First-principles data

BEEF-vdW predicts that HfSc2Au in P4/mmm has a heat of formation of -0.35 eV/atom.
rVV10 predicts that a two-dimensional structure of Ti2PSe2 has a heat of formation of -1.03 eV/atom.
DFT (PBEsol) predicts that LiSmTeSe in R-3m (2 + 2 superlattice) has a heat of formation of -1.37 eV/atom.
HSE06 hybrid DFT predicts that Zn2C in Fm-3m has a heat of formation of 0.66 eV/atom.